Simulation summary

When the reaction O-H* + Ru(tmm)(CO)3 → O-Ru(CO)3(tmm·H)* (Ru(tmm)(CO)3 = tricarbonyl(trimethylenemethane)ruthenium) at a full inhibitor layer of butanoic acid (bound by nPrCOOH + OH* → C4H7O2* + H2O; 0.7 per nm²) on SiOCH, modeled as methylated amorphous SiO2 with 2.8 Si-CH3 and 1.4 OH per nm² (simulation cell cross-section 1.45 nm²) is calculated with r²SCAN+rVV10 (remark: one patch of a glass that a learned potential made; the slab may have a lower form), the Bader partial charge on the reacting O atom in the transition-state structure is -1.44 e, the Bader partial charge on the reacting H atom in the transition-state structure is 0.51 e, the Bader partial charge on the reacting Ru atom in the transition-state structure is 0.99 e and the Bader partial charge on the reacting C atom in the transition-state structure is -0.18 e.